Within r2SCAN+rVV10, an unsupported (1̄11) nanosheet comprising 6 cationic layers of m-ZrO₂ (P21/c) (adsorbate-free (2 × 1) surface unit cell) (remark: not checked against measurements) is found to have a mean bond distance from surface O to its 2 nearest-neighbor cations of 1.98 Å, a Bader partial charge averaged over surface oxygen atoms bridging 2 cations of -1.21 e, a mean bond distance from surface O to its 3 nearest-neighbor cations of 2.15 Å, a Bader partial charge averaged over surface oxygen atoms bridging 3 cations of -1.34 e, a mean bond distance from surface O to its 4 nearest-neighbor cations of 2.20 Å and a Bader partial charge averaged over surface oxygen atoms bridging 4 cations of -1.36 e. Within r2SCAN+rVV10, a free-standing (-101) film of 4 cation layers cut from monoclinic (P21/c) Hf0.5Zr0.5O2 (Hf and Zr in alternate planes, bare) (remark: not checked against measurements; the film left that phase as it relaxed, and what it became depends on the search) is found to have a mean bond distance from surface O to its 2 nearest-neighbor cations of 2.00 Å, a Bader partial charge averaged over surface oxygen atoms bridging 2 cations of -1.29 e, a mean bond distance from surface O to its 3 nearest-neighbor cations of 2.11 Å and a Bader partial charge averaged over surface oxygen atoms bridging 3 cations of -1.29 e.